First-principles data

Crystal; System; Functional; Remark; Result
(101)-oriented α-cristobalite SiO2 with a single-silanol surface concentration of 4.9 × 10¹⁴ cm⁻²; "C atom (in C3H8AlO2; bonded to 3 H and C; one of 2 alike) of the adsorbed product of the step O-AlMe(OiPr)* + H2O → O-Al(OH)(OiPr)* + CH4 (earlier: AlMe2(OiPr) monomer binds at O-H and loses Me as CH4), adsorbed at an areal density of 0.61/nm²"; PBEsol ΔSCF on r2SCAN+rVV10 geometries; "not checked against measurements; the product may have lower forms"; chemical shift of the C 1s binding energy against C with 3 H and one C as neighbours in the free AlMe2(OiPr) molecule -0.26 eV
hydroxylated m-HfO2(-111) slab with 2.3 singly coordinated and 2.3 bridge-bonded OH groups per nm² of surface; "C atom (in C2H6HfO2; bonded to 3 H and O; C-O 1.43 Å) of the adsorbed product of the step O-H* + O-Hf(OMe)3* → (O)2Hf(OMe)2* + MeOH (earlier: Hf(OMe)4 monomer binds at O-H and loses OMe as MeOH), adsorbed at an areal density of 0.76/nm²"; r2SCAN ΔSCF on r2SCAN+rVV10 geometries; "not checked against measurements; the product may have lower forms"; "C 1s XPS chemical shift from C bound to 3 H and one O in gas-phase hafnium(IV) methoxide -1.09 eV; initial-state part of the C 1s shift (relative to C bonded to 3 H and O in gaseous Hf(OMe)4) 0.18 eV; final-state (screening) part of the C 1s shift (relative to C bonded to 3 H and O in gaseous Hf(OMe)4) -1.27 eV"
adsorbate-free Ru(0001); "C atom (in CHO2; bonded to 2 O, and to Ru of the surface) of reacted HCOOH (split into CHO2 (on Ru) and H (on Ru)), adsorbed at an areal density of 0.99/nm²"; RPBE ΔSCF on r2SCAN+rVV10 geometries; "not checked against measurements; other products may be lower"; C 1s binding energy shift vs. gaseous HCOOH (reference C bonded to H and 2 O) after adding the work function of the surface without the adsorbate -4.00 eV